| compound | symmetry | case | functional | remark | result |
|---|---|---|---|---|---|
| [Mn(OH)(H2O)5]⁺ dissolved in water | - | geometry: octahedral, multiplicity: 6 | B3LYP-D4/C-PCM with no outer waters | - | maximum harmonic frequency ω_max 3835 cm^-1 |
| amorphous SiO2 surface with an OH density of 4.1 nm⁻² | - | MoO2Cl2 adsorbed on a full inhibitor layer of trimethoxy(propyl)silane (bound by Si(nPr)(OMe)3 + H* → SiC5H13O2* + CH4O; 2.8 per nm²), 10 Pa gas pressure, 1.45 nm² cell | transition-state theory on rev-vdW-DF2//r²SCAN+rVV10 | not checked against measurements; one patch of a glass that a learned potential made; the slab has a lower form; with estimated vibrations | log₁₀ of the equilibrium fractional surface coverage of the undissociated molecule at 400 °C, reactions excluded -10.8 |
| pair of bare W(110) and, as its reference, amorphous HfO2 with 6.7 OH/nm² | - | initial uptake of tetrakis(dimethylamido)hafnium after the inhibitor (dimethylamino)trimethylsilane (100 Pa; a full layer wherever it stays), precursor pressure at the surface 10 Pa | transition-state theory on r²SCAN+rVV10 (no better than guessing on published processes) | this method missed its lab check on sticking probabilities; first steps on ideal surfaces, not a film's selectivity; one patch of a glass that a learned potential made; the limits are for a further step that takes 1 s or no time; this approach missed its lab check on selectivity; uptake on HfO2 is rough; uptake on W(110) may be too high | lower bound on the orders of magnitude by which uptake is faster on W(110) than on HfO2 at 150 °C -6.8; lower bound on the orders of magnitude by which uptake is faster on W(110) than on HfO2 at 250 °C -5.4; upper estimate of log10 of the uptake rate on W(110) relative to HfO2 at 150 °C 6.1; upper estimate of log10 of the uptake rate on W(110) relative to HfO2 at 250 °C 5.2 |
| amorphous In-Ga-Zn-O (In:Ga:Zn = 1:1:2) | - | O atom (bonded to 2 Ga and 2 Zn; 3.50 Å from the defect) at interstitial H (charge -1; as a hydroxyl; nearest metals Zn at 2.5 Å, Zn at 2.6 Å, Ga at 2.9 Å, In at 3.4 Å and Ga at 3.5 Å) | HSE06 on r²SCAN geometries | such values missed their lab check; a learned potential made the glass; metals trap two of the electrons, and in HSE06 such forms are almost never as stable as charge +1 | C_Q(¹⁷O) 2.86 MHz |
| LuSi | Cmcm, No. 63 | - | r²SCAN+SOC + Boltzmann transport | the same calculation in r2SCAN missed its lab check | a-axis electron mean free path at 295 K, ρλ/ρph 8.89 nm; phonon-limited electron mean free path at 295 K along the b axis, calculated as ρλ divided by the phonon-limited resistivity 10.0 nm; electron mean free path λ along c at 295 K, from the ρλ product and the phonon-limited resistivity 7.93 nm; current-weighted electron mean free path along the a axis at 295 K 8.98 nm; current-weighted electron mean free path along the b axis at 295 K 10.4 nm; λe along c (current-weighted, T = 295 K) 8.63 nm |
| hydroxylated β-Ga2O3(010) surface with 5.8 terminal and 5.8 bridging OH groups per nm² | - | Hf atom (in C6H18HfN3; bonded to 3 N, and to 4 O of the surface) of the adsorbed product of the step O-H* + Hf(NMe2)4 → O-Hf(NMe2)3* + HNMe2, at a coverage of 0.73/nm² | r²SCAN on r²SCAN+rVV10 geometries | the product may have lower forms | Bader charge on Hf in the ground state 2.51 e; final-state Bader charge of Hf, including the core-hole charge 2.55 e; Bader electron gain ΔN of the adsorbate in response to core ionization (overestimates the transferred charge) 0.33 |
| wet-etch step in which aqueous F⁻ breaks the Nb-N bond of NbO(OH)2-NHNbO(OH)2 (a surface cluster model of surface-oxidized niobium nitride) | - | with 3 extra explicit water molecules and 1 M etchant, route where the new group first attaches to the metal | LC-ωPBE-D3(BJ)/SMD//B3LYP-D4 | this method missed its lab check; the vibrations don't confirm a saddle; the metal has fewer neighbors than in many solids, so may react far more easily than its film; the metal may hold too few waters; ωB97M-V's barriers on metals are below measured ones; forms with a further bridge, which can be much lower, were left out | free energy of activation ΔG_act (25 °C, max. rise from reactants or any prior minimum) 53.5 kJ mol⁻¹; log10 k (Eyring, per bond, k in s⁻¹, 25 °C, 1 M etchant) 3.4 |
| the aqueous conversion of [Cu(C2H7NO)(H2O)4]²⁺ (octahedral, doublet, ligand bound by 1 alcohol OH and 1 amine N, protonated at coordinated alcohol O) to [Cu(C2H7NO)(H2O)4]²⁺ (square pyramidal, doublet, ligand bound by 1 amine N, protonated at alcohol O) | - | ligand, in any protonation state: ethanolamine | PBE0-D3(BJ)/SMD//B3LYP-D4 with no outer waters | not checked against measurements | standard Gibbs energy difference (products − reactants) at 25 °C 24.2 kJ mol⁻¹ |
| Ag at the Cu(001)/TiN(001) coincidence interface | - | Cu replaced by a solute atom 3.0 Å from the interface, coverage one solute per 0.83 nm², 13 and 9 surface cells matched, relative rotation 33.7°, TiN strained 1.5% and 1.5% | r2SCAN meta-GGA | not checked against measurements; an idealized interface, with no sites tried inside the TiN | segregation energy ΔE_seg from a bulk Cu substitutional site (negative if bound) -0.28 eV |
| ullmannite-type PdSbS | - | r2SCAN-optimized geometry | LAK | - | areal ballistic conductance for transport normal to the (001) plane 0.196 ×10¹⁵ S/m²; areal ballistic conductance for transport normal to the (110) plane 0.187 ×10¹⁵ S/m²; areal ballistic conductance for transport normal to the (111) plane 0.184 ×10¹⁵ S/m² |
| InGaZnO4 (amorphous, bare surface) | - | Cl atom (bonded to In, and to Zn of the surface) of intact adsorbed InCl3, at a coverage of 0.86/nm² | r²SCAN ΔSCF on r²SCAN+rVV10 geometries | not checked against measurements; one small patch, and a learned potential made the glass | Cl 2p3/2 core-level shift with respect to In-bound Cl in gaseous InCl3 -1.17 eV; Cl 2p3/2 binding-energy shift excluding final-state relaxation, relative to Cl bound to In in gaseous InCl3 0.16 eV; Cl 2p3/2 BE shift due to final-state effects, referenced to Cl bound to In in InCl3 vapor -1.33 eV |
| 4H-SiC | P63mc | Cu on Si's site, 4H polytype, hexagonal (h) Si site, neutral, 3 unpaired electrons, 1e20 defects/cm³ | r²SCAN + T-matrix and Boltzmann transport | this method missed its lab check; leaves out scattering by the defect's spin or reorientation | mean inverse phonon lifetime at 2 THz from the defect mass difference alone 0.13 ns⁻¹; mean inverse phonon lifetime at 3 THz from the defect mass difference alone 0.76 ns⁻¹; mean inverse phonon lifetime at 4 THz from the defect mass difference alone 3.2 ns⁻¹; mean inverse phonon lifetime at 6 THz from the defect mass difference alone 48 ns⁻¹; mean inverse phonon lifetime at 8 THz from the defect mass difference alone 130 ns⁻¹; mean inverse phonon lifetime at 12 THz from the defect mass difference alone 52 ns⁻¹ |
| gaseous In(OSiH3) | - | name: (siloxo)indium | ωB97X-D3(BJ) | - | stockholder (Hirshfeld) charge on In 0.43 e; Hirshfeld charge on the siloxo ligand -0.43 e |
| H-terminated Ge(110) (apart from the reaction site) | - | band of the bend of GeH bonded to three Ge (2 modes per cell) at the reacting site before the step PH3(g) → PH2* + H* (at two bonded surface atoms (bare Ge and bare Ge)), supercell cross-section 1.4 nm² | r²SCAN+rVV10 | - | intensity-weighted band center in the harmonic approximation 578 cm^-1; harmonic frequency with H replaced by D 412 cm^-1 |
| clean w-ZnO(10-10) | - | reaction Zn* + BF3(g) → [1 B in Zn's place, with 1 F adsorbed]* + ZnF2(g) at a top Zn atom (originally bonded to 3 O), 1.34 nm^2 surface supercell | r²SCAN+rVV10 | not checked against measurements | conversion energy ΔE_conv 0.82 eV |
| Cu | Fm-3m | jump of one solute Ti atom into a neighboring Cu vacancy, 2.53 Å jump with fractional vector 0, 0.5, 0.5 | GGA-PBEsol | not checked against measurements | migration energy Em 0.42 eV |
| pair of neutral Na atoms in vacuum | - | lowest electronic state found, head-on collision, vs. center-of-mass energy | scalar-relativistic ωB97M-V | not checked against measurements | minimum approach distance at an energy of 1000 eV 0.3275 Å; minimum approach distance at an energy of 3000 eV 0.1954 Å |
| BaPdGe3 | I4mm, No. 107 | r2SCAN-optimized geometry | HSE06 + Boltzmann transport with a constant relaxation time | the same calculation in r2SCAN missed its lab check on Hall coefficients for a constant mean free path; the mean Hall coefficient's sign depends on the scattering that is assumed | initial slope dρ_H/dB of the ordinary Hall resistivity for B ∥ a at 295 K (negative if electron-like) 1.95 ×10⁻¹⁰ m³/C; low-field ordinary Hall coeff. (295 K, B ∥ c, n-type negative) 3.08 ×10⁻¹⁰ m³/C; direction-averaged ordinary low-field Hall coefficient RH at 295 K (negative for electrons) 2.33 ×10⁻¹⁰ m³/C |
| acetic acid adsorbed on bare Pd(111) | - | coverage 0.95 per nm², intact | r²SCAN+rVV10 | - | E_def,surf 0.02 eV; distortion energy of the adsorbate, E_dist,ads 0.10 eV; interaction energy of the strained adsorbate and surface in the distortion/interaction analysis -1.00 eV; nonlocal vdW term of the adsorption energy -0.28 eV |
| SrNb4O6 | P4/mmm | r2SCAN structure | r²SCAN+SOC + Boltzmann transport with a constant mean free path | the same calculation in r2SCAN missed its lab check; the mean Hall coefficient's sign depends on the scattering that is assumed; so anisotropic that a polycrystal's value can lie far from the mean; numerically unsure, as it hardly conducts in one direction | initial slope dρ_H/dB of the ordinary Hall resistivity for B ∥ a at 295 K (negative if electron-like) 9.38 ×10⁻¹⁰ m³/C; low-field ordinary Hall coeff. (295 K, B ∥ c, n-type negative) -2.94 ×10⁻¹⁰ m³/C; direction-averaged ordinary low-field Hall coefficient RH at 295 K (negative for electrons) 5.27 ×10⁻¹⁰ m³/C |
| reaction Ta(N(CH3)2)(NH2)* → Ta(HN(CH3)2)(NH)* on N-terminated ε-TaN(10-11) | - | - | r²SCAN+rVV10//rev-vdW-DF2 | this method puts whole depositions too far uphill | reaction energy with each species adsorbed separately 0.26 eV |
| dissociation of adsorbed SiBrCl2 into adsorbed SiBrCl and Cl on Si/Ti-terminated C54 TiSi2(131) (a < b < c setting) | - | - | RPBE//rev-vdW-DF2 | - | barrier height from the adsorbed reactant to the transition state 0.17 eV |
| amorphous sp² network of BN | - | one N2 molecule, guest stationary in the most stable position of one cell, its centre 3.23 Å from the nearest atom of the empty glass, nearest guest–host pair N–B at 3.07 Å | r²SCAN+rVV10 | the glass is a bond-switching model; for the intact gas, which may also react with the glass | QTAIM charge of the molecule -0.04 e; molecular bond length 1.113 Å; displacement of the most displaced atom of the amorphous host 0.02 Å; ΔE_strain of the amorphous host 0.00 eV |
| tetragonal SrTiO3 | - | Hf substitutional on Ti, charge 0, atom: Sr with 12 O at 2.63 to 2.95 Å, 3.4 Å from the defect | r²SCAN ΔSCF | such values missed their lab check, which had only other elements | Sr 3d core-level shift (CLS) referenced to the ideal bulk crystal 0.05 eV; initial-state contribution to the Sr 3d core-level shift relative to the perfect crystal 0.05 eV; core-hole screening component of the strontium 3d XPS chemical shift vs. the defect-free crystal 0.00 eV |
| clean (-111)-oriented slab of monoclinic ZrO2 | - | etch step *ZrF + HF(g) → *ZrF-F + H (on 1 O) (HF splitting its H-F bond; once the site has reacted with 1 HF), 1.33 nm^2 surface supercell | r²SCAN+rVV10 | the saddle covers only a later part of the step | TS Bader partial charge on the reacting Zr atom 2.73 e; TS Bader partial charge on the reacting O atom -1.31 e; TS Bader partial charge on the reacting F atom -0.77 e; TS Bader partial charge on the reacting H atom 0.62 e |
| missing O atom near the interface of an Al2O3 film on Al0.25Ga0.75N(0001) | - | depth 4.8 Å in a-Al2O3 from interface 1 with the Ga face (0001) of Al0.25Ga0.75N, site with 3 Al neighbours | HSE06 hybrid DFT | one site in one model | total spin magnetic moment (q = 0) 0.00 μB; shortest Al···Al separation across the vacancy, charge state 0 2.66 Å |
| Ir substituting for Ru in amorphous Ru50Ti50 | - | mean of the per-site values | r2SCAN meta-GGA | a learned potential made the glass | QB(Ir) -1.59 e; Bader volume of Ir 21.8 Å^3; magnetic moment of Ir 0.0 μB; nearest-neighbor distance of Ir 2.51 Å |
| gas-phase reaction TaF5(NH2Me) → TaF5 + MeNH2 | - | - | ωB97M-V//PBE0-D3(BJ) in PySCF | not checked against measurements | bond dissociation enthalpy, ΔH_298 143.6 kJ mol⁻¹ |
| amorphous Al2O3 surface with an OH density of 7.2 nm⁻² | - | Mo(CO)6 adsorbed on a full inhibitor layer of CF3COOH (bound by CF3COOH + OH* → C2O2F3* + H2O; 3.6 per nm²), simulation cell cross-section 1.11 nm² | r²SCAN+rVV10 | one patch of a glass that a learned potential made; the slab has a lower form | nearest-neighbor distance from the molecule's C to inhibitor F 2.97 Å; z(Mo, precursor) − z(top heavy atom, undisturbed layer) 0.8 Å; net Bader charge on the adsorbed molecule 0.01 e |
| MoP | P-6m2, No. 187 | freestanding 4.93 nm (0001) film, 31-atomic-layer slab, Mo termination on both surfaces, 300 K, current ∥ [11-20], atomic-sphere projection | r2SCAN meta-GGA | - | ballistic conductance projected onto layer 13 from the top (Mo), normalised to the total 5.5 %; ballistic conductance projected onto layer 14 from the top (P), normalised to the total 0.3 %; ballistic conductance projected onto layer 15 from the top (Mo), normalised to the total 5.6 %; ballistic conductance projected onto layer 16 from the top (P), normalised to the total 0.3 % |
| aqueous cleavage of the Si-Si bond of Si(SiH3)(NH2)(OH)-SiH3 (a cluster model of silicon with nitrogen) by OH⁻ | - | associative attack at 1 molar etchant, with 3 more water molecules included explicitly | DLPNO-CCSD(T)/CBS//B3LYP-D4 plus ωB97M-V/SMD solvation | this method missed its lab check | complexation free energy at 25 °C (reactant complex minus separated reactants) -10.5 kJ mol⁻¹; Gibbs free energy of the first transition state (Si-O bond formation) relative to the separated reactants at 25 °C 44.6 kJ mol⁻¹; relative Gibbs energy of intermediate 1 (adduct, 25 °C, separated reactants = 0) 14.3 kJ mol⁻¹; relative Gibbs energy of TS2 (Si-Si cleavage, 25 °C, separated reactants = 0) 19.1 kJ mol⁻¹; G(INT2) − G(separated reactants) at 25 °C (bond broken, new group on the center) -11.0 kJ mol⁻¹; free energy of the third activated complex (H transfer) relative to the sum of the individual reactant free energies at 25 °C -2.3 kJ mol⁻¹ |
| bare Mo(110) | - | reaction SiMe2(C2H4CF3)(NMe2) → SiMe2(C2H4CF3)* + NMe2* (SiMe2(C2H4CF3)(NMe2) = (dimethylamino)dimethyl(3,3,3-trifluoropropyl)silane), 1.12 nm² cell | rev-vdW-DF2//r²SCAN+rVV10 | not checked against measurements | adsorbed-product state energy with respect to the isolated reactants -2.28 eV |